Simulation summary

Formula; System; Method; Remark; Harmonic wavenumber [cm-1]
(101)-oriented alpha-cristobalite SiO₂ with 4.9 Q3 Si-OH surface sites per nm²; gain peak (mostly the O-H stretch of hydrogen-bonded OH bonded to Si) in the infrared difference spectrum (after less before, reacting groups only, field normal to the surface, 20 cm-1 line width) of the step O-Ru(C5H5)* + H2O + H2O → O-Ru(OH)* + CpH + H2O (earlier: RuCp2 binds at O-H and loses Cp as CpH), 1.6 nm² cell; r²SCAN+rVV10; "such values missed their lab check in r2SCAN+rVV10; the product may have lower forms"; 3307